Calculated properties

| Formula | Space group | Theory | Onset of strong absorption (10 per μm) [eV] | Reflectance at 589 nm [%] | Refractive index at 589 nm | Extinction coefficient at 589 nm | Refractive index at 193 nm | Extinction coefficient at 193 nm |
|---|---|---|---|---|---|---|---|---|
| AuBSe2 | I-42d | AM05 | 1.800 | 44.51 | 4.465 | 1.523 | 2.365 | 1.837 |